First-principles data

r2SCAN+rVV10 gives the reaction O-TaCl4* + H → O-TaCl3* + HCl (ligand's removal by a hydrogen atom; following O-H* + TaCl5 → O-TaCl4* + HCl; the grafted Ta is bonded to one O and one OH of the surface) on α-cristobalite SiO₂(101) slab with 4.9 single Si–OH groups per square nanometer of surface (1.63 nm² supercell) a highest occupied level of the slab relative to the vacuum level before the reaction of -7.97 eV, a slab LUMO energy relative to vacuum before the reaction step of -4.62 eV and a change in outward dipole moment per cell from the initial surface to the transition state of 0.02 e Å.
HSE06//r2SCAN+rVV10 gives mixed H/Br-terminated Si(111), made from the one-H-per-top-Si-atom surface by replacing 0.9 H per nm² with Br (1.15 nm² surface cell) (remark: r2SCAN+rVV10 missed its lab check on level shifts) a VBM position of the slab on the absolute vacuum scale of -5.36 eV and a CBM of the slab vs. vacuum of -3.65 eV.